First-principles data

1. a 2-atom W cluster on α-cristobalite SiO2(101) with 4.9 Si-H per nm², lowest flat-lying form: r²SCAN+rVV10 shortest W-W distance in the cluster 2.12 Å, nearest-neighbor distance to a surface H atom 1.92 Å, Bader charge transfer from the cluster to the support (positive when the cluster loses electrons) 0.22 e, net spin magnetization of the cluster by Hirshfeld partitioning 0.3 Bohr magnetons, adhesion energy from a single-point free-cluster reference at the supported geometry (positive if bound) 0.85 eV